Calculations on rhombohedral RhCo<sub>3</sub> in R-3m with vdW-DF-cx (remark: doubtful: it includes the strain energy of another functional's geometry) yield a formation energy of 0.10 eV per atom. Calculations on tetragonal Hg<sub>2</sub>PbP<sub>2</sub> in P-4m2 with DFT (PBE) yield a formation energy of 0.30 eV per atom. With SevenNet-0 (machine-learned potential), we obtain for cubic Ga<sub>4</sub>AsP<sub>3</sub> in P-43m a formation energy of -0.41 eV per atom. With RPBE+D3, we obtain for trigonal Sn<sub>2</sub>S<sub>2</sub>SeTe in P3m1 (remark: doubtful: it includes the strain energy of another functional's geometry) a formation energy of -0.30 eV per atom. Calculations on cubic NiFe<sub>2</sub> in Fm-3m with MACE-MPA-0 (machine-learned potential) yield a formation energy of 0.50 eV per atom. Calculations on orthorhombic Pt<sub>3</sub>Zn<sub>3</sub>In<sub>2</sub> in Pmm2 with DFT (PBE) yield a formation energy of -0.32 eV per atom. Calculations on orthorhombic Pb<sub>2</sub>ZrHfO<sub>6</sub> in Amm2 with DFT (PBEsol) (remark: doubtful: it includes the strain energy of another functional's geometry) yield a formation energy of -2.54 eV per atom. With PET-OMAD-S (machine-learned potential), we obtain for orthorhombic MgZnP<sub>2</sub>C<sub>2</sub> in Pmm2 a formation energy of 0.23 eV per atom. Calculations on Nb2TiMoS8 in Cm with r2SCAN meta-GGA (remark: doubtful: it includes the strain energy of another functional's geometry) yield a formation energy of -0.92 eV per atom. With AM05, we obtain for trigonal HfNbAlC in P-3m1 (P-3m1-ordered, unlike-pair fraction 17%) (remark: doubtful: it includes the strain energy of another functional's geometry) a formation energy of -0.64 eV per atom. Calculations on monoclinic LuYTa<sub>2</sub>O<sub>8</sub> in P2 with SevenNet-l3i5 (machine-learned potential) yield a formation energy of -3.27 eV per atom. With SevenNet-l3i5 (machine-learned potential), we obtain for trigonal HgZnSe<sub>2</sub> in P3m1 a formation energy of -0.43 eV per atom.